DFT results

With r2SCAN, we obtain for In$_{3}$AlN$_{2}$As$_{2}$ (P3m1) a lattice constant a of 3.790 Å, a lattice constant c of 12.84 Å, a density of 5.713 g/cm³ and a mean distance to the nearest neighbour of 2.300 Å.
Calculations on Ta$_{5}$Mn$_{4}$Co (P4/mmm) (under 16 GPa pressure) with WC yield a net moment of 0.15 μB per atom.
With LDA, we obtain for Cr3Ni (Pm-3n) (remark: doubtful: it includes the strain energy of another functional's geometry) an energy of formation of 0.04 eV per atom.
With HSE06, we obtain for TiSiC$_{2}$ (P6$_{3}$mc) (+3.6% [0001]/[11-20] shear strain) a calculated band gap of 1.87 eV.
With PBEsol, we obtain for Sr2ZrO2S2 (I4/mmm) a volume of 18.9 Å³ per atom.
With PBEsol, we obtain for Ga$_{2}$B$_{6}$N$_{5}$P$_{3}$ (P3m1) (remark: doubtful: the gap is so narrow that the bands may be inverted) a hole mass (harmonic mean over directions) of 0.382 m_e.
With HSE06, we obtain for LaAsO4 (I41/a) (on the lattice of LaSbO4) a calculated band gap of 5.84 eV.
Calculations on Cu$_{7}$Au$_{2}$ (P-31m) with rMS-RPBEl (remark: doubtful: it includes the strain energy of another functional's geometry) yield an energy of formation of 0.00 eV per atom.